First-principles data

compound, case, method, remark, result
Ru(0001) with 1 ML of H in fcc sites, surface Ru atom (bonded to 3 H and 9 Ru; level with the surface's top heavy atom; one of 16 alike), RPBE ΔSCF on r²SCAN+rVV10 geometries, -, Fermi-referenced Ru 3d5/2 XPS binding energy calibrated to a single measured peak 279.79 eV; XPS chemical shift of Ru 3d5/2 from the substrate component -0.21 eV
bare RuAl(110), "surface Ru atom (bonded to 6 Al and 4 Ru, and to Hf of the adsorbate; 0.1 Å below the adsorbate-free surface's top heavy atom) beside reacted HfCl4 (split into Cl3Hf (on Al and Ru) and Cl (on Al and Ru)), coverage 1.00 per nm²", r²SCAN ΔSCF on r²SCAN+rVV10 geometries, "its lab check passed, but had no case like this; its calibration, in a metal, may not carry over; other products may be lower", Fermi-referenced Ru 3d5/2 XPS binding energy calibrated to a single measured peak 278.82 eV